Task: estimate the r²SCAN+rVV10 result for NaSH in P4/nmm.
Answer: volume per atom 18.5 A^3/atom

Q: What does r2SCAN give for Hf(CN2)2 in R-3?
A: The crystal density is 4.15 g/cm3, the decomposition energy ΔE_d (compound minus competing phases) is 97 meV per atom and the cohesive energy is 6.37 eV per atom.

Task: estimate the r2SCAN result for NbHf2AcN4 in R-3m.
Answer: crystal density 11.61 g/cm3, decomposition energy ΔE_d (compound minus competing phases) 128 meV per atom, cohesive energy 6.75 eV per atom and DOS at E_F 0.31 per eV per atom

Task: estimate the r²SCAN+rVV10 result for tellurium incorporated on the iodine sublattice (Te_I) in Mg2RbAsI2 in P-4m2.
Answer: room-temperature linewidth of the acceptor emission band 0.34 eV and Huang-Rhys factor of the defect 21.5

Task: estimate the PBEsol result for Ba3Ga3Ti2NbO14 in P321.
Answer: crystal density 5.04 g/cm3 and decomposition energy ΔE_d (compound minus competing phases) 31 meV per atom

Task: estimate the r2SCAN result for the (20-1) facet of Hf26N35 in C2/m.
Answer: specific surface energy 1.30 J m⁻²

Task: estimate the r²SCAN+rVV10 result for Sn2SrSe5 in Pbam.
Answer: B_0 44 GPa

Task: estimate the r²SCAN+rVV10 result for Zn3Ni2Sr in P4/nmm.
Answer: crystal density 6.09 g/cm3, decomposition energy ΔE_d (compound minus competing phases) 132 meV per atom, cohesive energy 2.93 eV per atom and DOS at E_F 0.47 per eV per atom

Task: estimate the HSE06 result for CdPbTeO6 in P321.
Answer: calculated minimum direct band gap 1.65 eV

Task: estimate the RPBE result for the (010) facet of ReAgTe4 in P2_1/c (slab: large).
Answer: E_ads(H) from RPBE -0.06 eV, E_ads(Cl) from RPBE -0.47 eV and ΔE_H* − ΔE_Cl* (RPBE) 0.41 eV

Q: What does r2SCAN give for TiAlYCaO6 in P-1?
A: The E_f is -3.54 eV per atom.

Task: estimate the HSE06 result for corundum-type V2O3.
Answer: calculated band-gap energy 1.62 eV
Experiment gives V2O3 (phase not stated) a band gap of 0.6 eV (approximate, insulating phase below about 150 K).

Q: What does r²SCAN+rVV10 give for arsenopyrite-type RuSbTe?
A: The B_0 is 120 GPa.

Task: estimate the HSE06 result for WMg2Sr4TeO12 in P-1.
Answer: calculated band-gap energy 4.67 eV

Task: estimate the G₀W₀@r²SCAN result for W2SeS3 in P-6m2 (start: r²SCAN).
Answer: smallest direct quasiparticle gap from G0W0 on top of r2SCAN 1.52 eV and direct QP gap minus fundamental QP gap (G_0W_0 from r2SCAN) 0.03 eV

Task: estimate the r²SCAN+U result for Ti14Sr17O45 in Amm2.
Answer: E_f -3.40 eV per atom

Task: estimate the r2SCAN result for Sn2IrBaGe in I4mm.
Answer: B_0 73 GPa

Q: What does HSE06 give for Cd2Ca5O7 in R-3m?
A: The calculated minimum direct band gap is 4.08 eV and the calculated SOC-corrected band gap is 4.07 eV.

Q: What does optB86b-vdW give for IrCuTe2 in R3m?
A: The crystal density is 9.23 g/cm3, the decomposition energy ΔE_d (compound minus competing phases) is 155 meV per atom and the DOS at E_F is 0.43 per eV per atom.

Q: What does r²SCAN+rVV10 give for B1 MgSe?
A: The calculated band-gap energy is 2.44 eV.
In experiments on MgSe (zinc blende, F-43m), the band gap is 4.05 eV (300 K).

Task: estimate the HSE06 result for Ga3TeS2 in Cmcm.
Answer: volume per atom 27.9 A^3/atom

Task: estimate the r²SCAN+U+rVV10 result for LiVF6 in R3.
Answer: interlayer sliding barrier 1.00 meV Å⁻²

Q: What does r2SCAN give for ThSi2-type BaGe2 in I41/amd?
A: The net spin moment is 0.00 Bohr magnetons per atom.

Q: What does r²SCAN+rVV10 give for the (110) facet of AlGaK2Te4 in I-42m (remark: may be polar)?
A: The specific surface energy is 0.83 J m⁻².

Q: What does r²SCAN+rVV10 give for WTl2O4 in C2?
A: The net spin moment is 0.00 Bohr magnetons per atom.

Task: estimate the r²SCAN+U result for the (10-1) facet of Ge2V2O7 in C2/c.
Answer: specific surface energy 0.78 J m⁻²

Q: What does PBEsol give for VNb4S4 in C2/m?
A: The B_0 is 147 GPa.

Q: What does the RPA on formation and cohesion (on r²SCAN's orbitals) give for L10 RhTi (remark: from hcp Ti)?
A: The ΔE_f^RPA is -0.74 eV per atom.
When RhTi (phase not stated) is measured, the formation enthalpy is -143 kJ/mol (calorimetry at 1400 K, high-temperature mixing calorimetry).

Task: estimate the r²SCAN+rVV10 result for BeNaP in P6_3/mmc.
Answer: modulus of rigidity (G) 45 GPa and E-modulus 106 GPa

Task: estimate the PBEsol result for InNi2Y2 in Cmmm.
Answer: modulus of rigidity (G) 40 GPa and E-modulus 104 GPa

Q: What does r²SCAN+rVV10 give for CsSnCl3 in Pna21?
A: The net spin moment is 0.00 Bohr magnetons per atom.

Q: What does RPBE give for the (101) facet of Tc2P in Pnma?
A: The E_ads(H) from RPBE is -0.58 eV, the adsorption energy of OH calculated with the RPBE functional is -0.47 eV and the difference in adsorption energy (H minus OH) calculated with the RPBE functional is -0.11 eV.